At the HSE06 on r2SCAN geometries level, a surplus Co atom in BPSG with three B and two P atoms per 14 Si atoms (charge +2, Fermi level at mid-gap, mean over cells' lowest sites) (remark: not checked against measurements; the glass is a bond-switching model) shows a solution energy (against a free Co atom) of -2.04 eV.
At the HSE06 on r2SCAN geometries level, Au_i in amorphous HfO₂ (charge 0, mean over cells' lowest sites) (remark: not checked against measurements; a learned potential made the glass) shows a solution energy (against a free Au atom) of 0.21 eV.
According to PBEsol on r2SCAN geometries, the point defect Y_Al in tetragonal Al₃Ru₂ [I4/mmm, No. 139] (the lowest of the inequivalent sites, rich limits set by the pure elements or spontaneous vacancies, ignoring other compounds) (remark: not checked against measurements) has a solution energy (Ru-rich, Y from bulk Y) of 0.25 eV and a solution energy (Al-rich, Y from bulk Y) of 1.36 eV.
According to PBEsol on rescaled r2SCAN geometries, C trapped at a vacancy of V in VSi2 [P6222] (C next to 4 Si and 1 V, including the vacancy's formation, C taken from diamond, removed V referred to the pure element) (remark: not checked against measurements) has a solution energy (without zero-point energy) of 5.20 eV.